Computed values

When the gas-phase dissociative ionization e⁻ + Rh(CO)(NH3) → Rh(CO)⁺ + NH3 + 2 e⁻ is calculated with r²SCAN-D4//ωB97X-D3(BJ) (remark: not checked against measurements), the 0 K thermochemical limit for the reaction is 9.37 eV.

When a cluster of 4 Ti atoms on the bare TiC(100) surface (minimum-energy piled-up or vertical arrangement) is calculated with r²SCAN+rVV10, the shortest intracluster Ti–Ti distance is 2.54 Å, the d_min to surface C is 2.10 Å, the Bader charge transfer from the cluster to the support (positive when the cluster loses electrons) is 2.35 e, the μ_spin(cluster), Hirshfeld is 2.1 μ_B and the adhesion energy relative to the free cluster frozen in its supported geometry (positive = bound) is 8.52 eV.

When subsurface interstitial H under the Rh(110) surface (1.6 H atoms/nm², most stable site 2.15 to 4.3 Å deep) is calculated with rev-vdW-DF2 (remark: this method missed its lab check on pure metals), the H solution energy relative to half a gas-phase H2 molecule (negative if exothermic) is 0.36 eV and the energy relative to adsorbed H is 0.77 eV.

When a surface Zr atom (bonded to 7 O, and to Cl of the adsorbate; 1.1 Å below the adsorbate-free surface's top heavy atom) beside reacted Si(nPr)Cl3 (split into C3H7Cl2Si (on O and Zr) and Cl (on Zr)) on surface-hydroxylated m-ZrO2(-111) (4.5 OH_br/nm²) (θ = 0.75 nm⁻²) is calculated with r²SCAN ΔSCF on r²SCAN+rVV10 geometries (remark: its lab check passed, but had no case like this; other products may be lower; less sure for a transition metal in a compound), the ΔBE(Zr 3d5/2) vs. the substrate peak is 0.32 eV, the Zr 3d5/2 XPS shift due to initial-state effects, measured from the substrate's own peak is 0.33 eV and the Zr 3d5/2 XPS shift due to final-state effects, measured from the substrate's own peak is -0.01 eV.

We ran DFT (PBEsol) on the band of the rock of CH3 bonded to C (the 2nd highest in wavenumber of 4 such; 3 modes per cell) at the reacting site after the step Ge-H* + Hf(NEtMe)4 → Ge-Hf(NEtMe)3* + HNEtMe on Ge(100)-(2×1), with one H on each dimer atom (1.3 nm² cell) (remark: the product may have lower forms) and found that its intensity-weighted band center in the harmonic approximation is 878 cm⁻¹.

We ran HSE06 (relaxed in HSE06) on a-In-Ga-Zn-O (In:Ga:Zn = 1:3:6) containing an O_i defect (at a site where it rests at charge 0 as a peroxide ion, with O bonded to Ga at 1.93 Å, Ga at 1.95 Å, and O bonded to Zn at 1.97 Å, Zn at 2.05 Å) (remark: a learned potential made the glass; not checked against measurements, and a related check on crystals missed; one site in one model; includes a lasting rearrangement of the glass) and found that its effective correlation energy U_eff is -0.23 eV.

We ran ωB97M-V//ωB97X-D3(BJ) on the dissociative attachment process e + MgFCl → F⁻ + MgCl in the gas phase (remark: not checked against measurements) and found that its 0 K thermochemical limit for the reaction is 2.66 eV.

When the reaction CHNH* → CNH* + H* on Si-terminated NbSi2(10-12) is calculated with rev-vdW-DF2 (remark: this method missed its lab check), the energy barrier for the surface reaction from the adsorbed initial state is 1.02 eV.

We ran RPBE on rescaled r²SCAN geometries on a free-standing [111] nanowire (d = 0.75 nm) of Al (space group Fm-3m) (19 atoms per unit cell) and found that its electronic density of states at the Fermi energy, N(E_F) is 0.441 states/(eV atom).

When a Cl atom (in Cl3H2HfO3Si; bonded to Si; one of 3 alike) of the adsorbed product of the step Hf-O-H* + SiCl4 → Hf-O-SiCl3* + HCl (earlier: HfCl4 binds at O-H and loses Cl as HCl, then H2O replaces the grafted group's Cl with OH, releasing HCl (three times)) on OH-terminated α-cristobalite SiO2(101) bearing 4.9 single Si–OH groups per square nanometer (θ = 0.61 nm⁻²) is calculated with PBEsol ΔSCF on r²SCAN+rVV10 geometries (remark: its lab check passed, but had no case like this; the product may have lower forms), the Cl 2p3/2 binding energy (referenced to the vacuum level of the adsorbate-free surface, calibrated to one measured line) is 205.62 eV.

When the lithium–chromium neutral-atom pair in isolation (most stable electronic state found, plus sign indicates excess positive charge on the Cr side) is calculated with scalar-relativistic r²SCAN, the dipole moment with the atoms 1.3 Å apart is -0.99 D, the dipole moment with the atoms 1.4 Å apart is -0.91 D, the dipole moment with the atoms 1.5 Å apart is -1.03 D, the dipole moment with the atoms 1.6 Å apart is -1.26 D, the dipole moment with the atoms 1.8 Å apart is -1.64 D and the dipole moment with the atoms 2 Å apart is -1.71 D.

We ran ωB97M-V//r²SCAN+rVV10 on H2 adsorbed on amorphous Si3N4 with 4.3 NH2 and 4.3 NH per nm², carrying the product of N-H* + RuCp2 → N-Ru(C5H5)* + CpH (1.16 nm² cell) (remark: not checked against measurements; one patch of a glass that a learned potential made; the reference surface relaxed to a lower form; the slab has a lower form) and found that its molecular ΔE_ads (negative for binding) is -0.11 eV.

When the reaction [C6H15O3Si]* + Ru(dmbd)(CO)3 → [C6H15O3Si]Ru(dmbd)(CO)2* + CO (Ru(dmbd)(CO)3 = tricarbonyl(2,3-dimethylbutadiene)ruthenium) at a full inhibitor layer of trimethoxy(propyl)silane (bound by Si(nPr)(OMe)3 → SiC6H15O3* + ½ H2; 1.9 per nm²) on bare Ru(0001) (1.57 nm² cell, gas at 10 Pa) is calculated with transition-state theory on optB88-vdW//r²SCAN+rVV10 (remark: not checked against measurements; with estimated vibrations), the lg(k/s⁻¹) for the reaction starting from the adsorbed state, 250 °C is -3.7.

We ran r²SCAN+rVV10//rev-vdW-DF2 on the reaction SiH2OC(CH3)(CHC(CH3)(O))* → SiHOC(CH3)(CHC(CH3)(O))* + H* on Si-terminated NiSi2(111) (remark: not checked against measurements) and found that its ΔE_rxn (species adsorbed separately) is -0.24 eV.

When interstitial N at the coincidence interface of RuAl(110) with N-terminated TiN(111) (areal solute density 1/1.64 nm⁻², commensurate 13:21 surface cells, θ = 11.3°, ε(TiN) = 1.7%, -1.2%) is calculated with r2SCAN meta-GGA (remark: this method missed its lab check; an idealized interface, with no sites tried inside the TiN; the host has moments that may be an artifact), the Rice-Wang embrittlement energy per solute atom, signed negative for embrittlers and positive for cohesion enhancers, solute ending up on the RuAl fracture surface is -1.16 eV and the change in work of separation per unit area, solute on the RuAl fracture surface is -0.11 J/m2.

When the reaction Ir(EtCp)(chd)* → Ir(cyclo[CH2CHCHCHCHCH])(EtCp)* + H* on Ir(111) precovered with 7.4 O per nm² (1.61 nm² cell, chd: 1,3-cyclohexadiene) is calculated with optB88-vdW//rev-vdW-DF2 (remark: the same calculation in rev-vdW-DF2 missed its lab check on clean surfaces' barriers; it binds differently on the clean surface), the transition-state energy relative to that on the clean surface, both referenced to the gas phase is 0.00 eV.

When an In atom (bonded to 4 O; to 5 O without the defect; 2.57 Å from the defect) at an O vacancy holding two H (charge +2; as one H on metal and a hydroxyl; the missing O was bonded to 4 In; nearest metals In at 2.1 Å, In at 2.3 Å, In at 2.6 Å, In at 2.6 Å and In at 3.3 Å) in a-InGaZnO (In:Ga:Zn = 4:2:3) is calculated with r2SCAN meta-GGA (remark: not checked against measurements; a learned potential made the glass; without the cell's charged background, about 0.2 eV higher per unit of positive charge; with the core hole its sign may differ), the initial-state In 1s core-level binding energy shift relative to the In average in the defect-free film is 0.22 eV and the In 1s binding energy shift in the initial-state approximation, relative to the same atom without the defect is 0.47 eV.

We ran transition-state theory on optB88-vdW//r²SCAN+rVV10 on (cyclopentadienyl)tris(dimethylamido)hafnium adsorbed on a full inhibitor layer of diethyl sulfide (bound by Et2S → C2H5S* + C2H5*; 2.7 per nm²), less one molecule per cell, on W(110) (clean surface) (at a gas pressure of 10 Pa, in a 1.48 nm² simulation cell) (remark: not checked against measurements; the inhibitors move aside, over an unknown barrier; with estimated vibrations) and found that its log10 θ_eq of the intact molecule at 250 °C, neglecting reactions is -7.7.

We ran transition-state theory on HSE06-D3(BJ)//r²SCAN+rVV10 on the reaction Cl* + H* → HCl(g) (recombinative desorption) at neighbouring atoms of two dimers in one row (Si-Cl and Si-H) on otherwise clean Si(001)-2×1 with one Ga atom at the nearest like top-layer site not bonded to the site (cell cross-section 2.36 nm² parallel to the surface) (remark: r2SCAN+rVV10 missed its lab check on barriers; the products lie above the transition state; the saddle may be that of another motion) and found that its log10 of k in 1/s for the activated step at a temperature of 400 °C is -3.1, its log10 of k in 1/s for the activated step at a temperature of 600 °C is 1.0, its log10 of k in 1/s for the activated step at a temperature of 800 °C is 3.6 and its log10 of k in 1/s for the activated step at a temperature of 1000 °C is 5.4.

We ran rev-vdW-DF2//r²SCAN+rVV10 on the etch step *NH + HCl(g) → Cl (on 1 Zr) + *NH-H (HCl splitting its H-Cl bond; once the site has reacted with 1 HCl) on clean ZrN(100) surface (simulation cell with a 1.36 nm² cross-section parallel to the surface) (remark: not checked against measurements; a barrierless path may exist) and found that its barrier height measured from the adsorbed state is 0.41 eV, its relative energy of the transition state, with the separated reactants as zero is -0.22 eV and its activation energy of the reverse reaction is 1.67 eV.

We ran HSE06 hybrid DFT on a V_O centre in the near-interface region of Al2O3 on cation-terminated In0.5Ga0.5As(001) (4.5 Å into the amorphous Al2O3 from interface 2, the lower cation-terminated (001) face of In0.5Ga0.5As against Al2O3, at a site bonded to 3 Al) (remark: one site in one model) and found that its total spin moment in charge state 0 is 0.00 μ_B and its shortest Al-Al distance across the vacancy in charge state 0 is 2.89 Å.

When an H atom (of a hydroxyl; nearest O at 0.968 and 2.02 Å; its O has Ga at 1.87 Å (which has 4 O), Zn at 2.01 Å (5 O)) at interstitial H (charge -1; as a hydroxyl; nearest metals Ga at 2.4 Å, Zn at 2.5 Å, Ga at 2.6 Å, Zn at 2.6 Å and Zn at 3.0 Å) in amorphous InGaZnO4 with a low mass density of 5.24 g cm⁻³ is calculated with r2SCAN meta-GGA (remark: such values missed their lab check, which had only other elements; a learned potential made the glass; metals trap two of the electrons, and in HSE06 such forms are almost never as stable as charge +1; includes a lasting rearrangement of the glass), the ²H quadrupole coupling constant C_Q is 0.280 MHz and the η (EFG) is 0.06.

We ran HSE06-D3(BJ)//r²SCAN+rVV10 on the reaction Zr(dmae)2* + 2 F* → Zr vacancy + ZrF2(dmae)2(g) (dmae = 2-dimethylaminoethoxide) at a top Zr atom (originally bonded to 6 F) on ZrF4 (β polymorph), (100) surface (simulation cell with a 1.54 nm² cross-section parallel to the surface) (remark: not checked against measurements; a state may be metastable) and found that its etch product desorption energy is 3.80 eV.

When an added F atom (bonded to 1 Si at 1.61 Å; 0.7 Å into the amorphous SiO2 from the interface) at a Si dangling bond (backed by three Si) with added F (charge 0; at the interface) in a stack of (001)Si/SiO2 structure is calculated with r²SCAN ΔSCF on HSE06 geometries (remark: atoms' shifts narrowly missed their lab check; one small model of the interface), the E_VBM(Si) − E_CL(F 1s), calibrated to one experimental line is 685.31 eV.